Simulation summary

Task: estimate the r2SCAN+rVV10 result for InOF (P63mc).
Answer: ΔHf -2.24 eV/atom

Task: estimate the DFT-PBEsol result for Ti30WMo6N39 (P-31m).
Answer: ΔHf -1.62 eV/atom